Computed values

Formula & Symmetry & Case & Functional & Remark & Magnetic moment [μB/atom] & measured \\
\hline
Fe$_{6}$Ge$_{3}$LiSi & R3m, rhombohedral & ε_[0001] = -3.6%, uniaxial & DFT (PBE) & - & 0.83 & - \\
CrMn$_{2}$O$_{7}$P & Cm, monoclinic & - & r2SCAN meta-GGA & - & 1.00 & - \\
FeIn$_{2}$MnO$_{6}$ & R3, rhombohedral & - & DFT (PBE) & not the ground state & 0.70 & - \\
CuFeO$_{4}$Pt$_{2}$ & C2/m, monoclinic & - & DFT (PBE) & - & 0.14 & - \\
AgAlCo & P3m1, trigonal & - & SCAN & - & 0.52 & - \\
HfO$_{6}$RuSr$_{2}$ & I4/m, tetragonal & (001) biaxial strain, ε = +2% & DFT (PBE) & - & 0.20 & - \\
Cl$_{6}$CuFeK$_{2}$ & P4/mmm, tetragonal & - & DFT (PBE) & - & 0.45 & - \\
CoAg & P-6m2 & - & DFT (PBEsol) & - & 0.87 & - \\
hcp Co & - & (0001) biaxial strain, ε = +0.8% & WC & - & 1.60 & unstrained Co (P63/mmc): saturation moment per atom = 1.72 μB (bulk) \\
Cr$_{2}$Fe$_{2}$O$_{9}$Sc$_{2}$ & Pbam, orthorhombic & - & r2SCAN meta-GGA & - & 0.00 & - \\
Hf$_{2}$O$_{8}$VW & Cmmm, orthorhombic & (100) biaxial strain, ε = +1% & DFT (PBEsol) & - & 0.25 & - \\
Li$_{6}$O$_{7}$V$_{2}$ & C2/m, monoclinic & - & r2SCAN meta-GGA & - & 0.00 & - \\
MnHg2Ga2 & Fmmm & -2.4% biaxial strain in the (001) plane & DFT (PBEsol) & not the ground state & 0.20 & - \\
CrKO$_{3}$Y & Imm2, orthorhombic & - & HSE06 hybrid DFT & not the ground state & 0.67 & - \\
T′-phase CuO$_{4}$Pr$_{2}$ & - & 7.5 GPa & DFT (PBE) & - & 0.50 & - \\
MnS & Cmc21 & -0.5% uniaxial strain along [001] & vdW-DF-cx & - & 0.00 & - \\
Li2V4O11 & C2/m & - & PBE+U & - & 0.00 & - \\
LiCr3O8 & Pnnm & +2% uniaxial strain along [001], other dimensions held & DFT (PBEsol) & not the ground state & 0.25 & - \\
O$_{6}$RuSr$_{2}$Y & R$\bar{3}$, rhombohedral & - & AM05 & - & 0.30 & - \\
Co$_{4}$CuNi$_{3}$ & Pmmm, orthorhombic & - & optB86b-vdW & - & 1.04 & - \\
CdCuO$_{7}$V$_{2}$ & C2, monoclinic & - & DFT-LDA & - & 0.09 & - \\
Sr2MnCoO6 & P4/mmm & -1.5% biaxial strain in the (110) plane & DFT (PBE) & - & 0.54 & - \\
MnP-type AsFe & Pnma, orthorhombic & +2.4% (010) biaxial strain, out-of-plane dimension fixed & DFT (PBE) & - & 0.00 & - \\
CrO$_{8}$Rb$_{3}$V$_{2}$ & P$\bar{3}$m1, trigonal & - & PBE+U & - & 0.00 & - \\
TiNbO4 & R-3m & - & DFT (PBEsol) & - & 0.16 & - \\
CdCo$_{2}$O$_{3}$ & C2/m, monoclinic & - & PBEsol+U & - & 0.00 & - \\
Cr$_{2}$O$_{2}$Se & I4$_{1}$md, tetragonal & 4.5 GPa & DFT-LDA & - & 0.97 & - \\
Ba5Co2BiO10 & Cm & - & PBE+U & - & 0.39 & - \\
Al$_{3}$CoNiRh & P3m1, trigonal & - & DFT (PBEsol) & - & 0.09 & - \\
Co$_{7}$Mo$_{3}$Nb$_{2}$Ta & R3m, rhombohedral & - & DFT (PBE) & - & 0.03 & - \\
B$_{2}$MnNb & Amm2, orthorhombic & - & r2SCAN meta-GGA & - & 0.57 & - \\
NbO$_{8}$Ti$_{2}$V & Cm, monoclinic & (001) biaxial strain, ε = +2% & DFT (PBEsol) & - & 0.17 & - \\